Computed values

With MN15-L, we obtain for NaBC (P-6m2) (remark: doubtful: the gap is so narrow that the bands may be inverted) an orientationally averaged effective hole mass (harmonic average) of 0.370 m₀.
With PBEsol, we obtain for ZnTl2SiSe4 (I-42m) a formation energy per atom of -0.48 eV per atom.